* Ge dangling bond with mixed back-bonding (two Si, one Ge) near SiO₂-covered relaxed Si₀.₇₅Ge₀.₂₅(001), in the Si₀.₇₅Ge₀.₂₅, 1.4 Å away from interface 1: r2SCAN (remark: one site in one model; one charge is only metastable; the same calculation in HSE06 failed its lab check on Si and SiC) defect transition level (+1/0) above EV of Si₀.₇₅Ge₀.₂₅ -0.11 eV
* interstitial H near the interface of HfO2/SiO2 on Si0.75Ge0.25(001) strained to Si, 0.4 Å into the Si0.75Ge0.25 from interface 4, the lower (001) face of Si0.75Ge0.25 against SiO2, bonded to 2 Si at charge +1, bonded to 1 Si at charge -1: r2SCAN (remark: one site in one model; a metastable level in HSE06; the same calculation in HSE06 missed its lab check) defect transition level (+1/0) above EV of Si₀.₇₅Ge₀.₂₅ 0.47 eV
* N on Si's site near the interface of pseudomorphic Si0.75Ge0.25 on Si(001), z = 3.7 Å into Si, with z = 0 at interface 1: r2SCAN (remark: one site in one model; one charge is only metastable; the same calculation in HSE06 missed its lab check) defect transition level (+1/0) above EV of Si₀.₇₅Ge₀.₂₅ -0.10 eV